Q: What does r²SCAN+rVV10 give for the reaction SiCl3* + H* → SiCl2* + HCl(g) (elimination from an adsorbed fragment; the group's Cl leaves with the other site's H) at two bonded surface atoms (Ge-SiCl3 and Ge-H) on H-terminated Ge(110) except at the reaction site (1.36 nm² simulation cell)?
A: The d(Cl–H) at the TS (bond formed) is 1.47 angstrom, the R(Si-Cl) in the transition-state geometry, bond broken is 2.79 angstrom, the R(Ge-H) in the transition-state geometry, bond broken is 1.91 angstrom and the lower bound on the imaginary vibrational wavenumber of the transition state is 281 1/cm.

Task: estimate the r²SCAN+rVV10 result for the reaction Cl* + H* → HCl(g) (recombinative desorption) at two bonded surface atoms (In-Cl and P-H) on otherwise clean InP(111)A-(2×2) (1.80 nm² simulation cell).
Answer: d(Cl–H) at the TS (bond formed) 1.55 angstrom, R(P-H) in the transition-state geometry, bond broken 1.74 angstrom, R(In-Cl) in the transition-state geometry, bond broken 2.77 angstrom and lower bound on the imaginary vibrational wavenumber of the transition state 450 1/cm